First-principles data

transition-state theory on optB88-vdW//r2SCAN+rVV10 (no better than guessing on published processes) predicts that the initial uptake of HfCl4 with no inhibitor on bare Cu(111) versus aminated monoclinic HfO2(001), with 3.8 bridging NH2 and 3.8 bridging OH per nm² (p$_{precursor}$ = 10 Pa) (remark: r2SCAN+rVV10 missed its lab check on sticking probabilities; first steps on ideal surfaces, not a film's selectivity; the limits are for a further step that takes 1 s or no time; the slab has a lower form; this approach missed its lab check on selectivity; uptake on nitrided HfO2 may be too high) has a lower limit of log10 of the uptake rate on Cu(111) over that on nitrided HfO2 (150 °C) of -8.1, a lower limit of log10 of the uptake rate on Cu(111) over that on nitrided HfO2 (250 °C) of -9.6, a lower limit of log10 of the uptake rate on Cu(111) over that on nitrided HfO2 (350 °C) of -10.6, a upper limit of log10 of the uptake rate on Cu(111) over that on nitrided HfO2 (150 °C) of 0.0, a upper limit of log10 of the uptake rate on Cu(111) over that on nitrided HfO2 (250 °C) of 0.0 and a upper limit of log10 of the uptake rate on Cu(111) over that on nitrided HfO2 (350 °C) of 0.0.